DFT results

compound & system & method & remark & result \\
\hline
gaseous CoF & name: cobalt monofluoride & ωB97M-V//ωB97X-D3(BJ) & - & Co 4s character of the excess-electron orbital in the relaxed anion 75 %; F 2p character of the excess-electron orbital in the relaxed anion 6 %; fraction of the relaxed anion's excess-electron orbital outside the occupied free-atom shells 16 %; RMS radius of the excess-electron orbital in the relaxed anion 2.0 angstrom \\
gaseous Co(SiCl3) & name: (trichlorosilyl)cobalt & ωB97M-V//ωB97X-D3(BJ) & a ground state's spin is unsure & Co 4s character of the excess-electron orbital in the relaxed anion 55 %; Si 3s character of the excess-electron orbital in the relaxed anion 15 %; Cl 3p character of the excess-electron orbital in the relaxed anion 5 %; fraction of the relaxed anion's excess-electron orbital outside the occupied free-atom shells 20 %; RMS radius of the excess-electron orbital in the relaxed anion 2.4 angstrom \\
gaseous Co(C2H4) & name: (ethylene)cobalt & ωB97M-V//ωB97X-D3(BJ) & a ground state's spin is unsure; spin-contaminated & Co 4s character of the excess-electron orbital in the relaxed anion 68 %; C 2p character of the excess-electron orbital in the relaxed anion 5 %; fraction of the relaxed anion's excess-electron orbital outside the occupied free-atom shells 23 %; RMS radius of the excess-electron orbital in the relaxed anion 2.6 angstrom \\